{"compound": "zinc-blende Sn₀.₅Ge₀.₅", "method": "PBEsol", "Vickers hardness (empirical estimate) [GPa]": 4.680, "longitudinal speed of sound in a polycrystal [km/s]": 4.116, "transverse speed of sound in a polycrystal [km/s]": 2.358, "elastic Debye temperature [K]": 255.3}
{"compound": "zinc-blende BP", "space_group": "F-43m, #216", "method": "PET-OMAD-S (machine-learned potential)", "Vickers hardness (empirical estimate) [GPa]": 20.18, "longitudinal speed of sound in a polycrystal [km/s]": 10.60, "transverse speed of sound in a polycrystal [km/s]": 6.666, "elastic Debye temperature [K]": 966.9, "measured": "microindentation hardness = 37 GPa (sphalerite, low-temperature form), Debye temperature = 985 K"}
{"compound": "3C-SiC", "space_group": "F-43m, #216", "method": "PET-OMAD-S (machine-learned potential)", "Vickers hardness (empirical estimate) [GPa]": 26.20, "longitudinal speed of sound in a polycrystal [km/s]": 11.75, "transverse speed of sound in a polycrystal [km/s]": 7.343, "elastic Debye temperature [K]": 1105, "measured": "Vickers hardness = 24.52 GPa (β, pressureless-sintered dense commercial ceramic), longitudinal speed of sound = 11.2 km/s (cubic), Debye temperature = 1200 K (3C); SiC (phase not stated): transverse speed of sound = 7.8 km/s (ceramic, armour-grade tile, density 3.154 g/cm3, ultrasonic)"}
{"compound": "InB3N4", "space_group": "P-43m", "method": "PET-OMat-S (machine-learned potential)", "Vickers hardness (empirical estimate) [GPa]": 18.05, "longitudinal speed of sound in a polycrystal [km/s]": 8.945, "transverse speed of sound in a polycrystal [km/s]": 4.810, "elastic Debye temperature [K]": 794.0}
{"compound": "cubic ordered GaSb₀.₂₅As₀.₇₅", "space_group": "P-43m, #215", "method": "PET-OMAD-S (machine-learned potential)", "Vickers hardness (empirical estimate) [GPa]": 5.392, "longitudinal speed of sound in a polycrystal [km/s]": 4.472, "transverse speed of sound in a polycrystal [km/s]": 2.576, "elastic Debye temperature [K]": 294.7}